Computed values

We ran r2SCAN+rVV10 on In6Se7 (P21/m) and found that its mean on site force constant (In) is 88 N/m and its mean on site force constant (Se) is 91 N/m.